Simulation summary

1. Nb3CrC4 (space group Pm-3m, no. 221), +2% biaxial strain in the (001) plane: HSE (remark: without LO-TO splitting) highest optical phonon frequency at Γ 643 cm⁻¹
2. Sc3GaAlN5 (space group I4mm, no. 107): PET-MAD-S 1.6 (machine-learned potential) softest optical mode frequency at q = 0 (negative if unstable) 75.15 cm⁻¹
3. Ta3Cr (space group P4/mmm): PBEsol+DMFT max. long-lived d moment (PM state) 0.376 μ_B, largest instantaneous d-shell moment m_inst 1.914 μ_B, quasiparticle mass enhancement 1/Z 1.145
4. ZrHfZn4 (space group F-43m): MACE-MPA-0 (machine-learned potential) isotropic shear modulus μ (Hill approximation) 54.13 GPa, Young's modulus (Voigt–Reuss–Hill average) 137.8 GPa, elastic constant C11 177.8 GPa, elastic constant C12 62.81 GPa, elastic constant C44 51.99 GPa, ν (Hill average) 0.273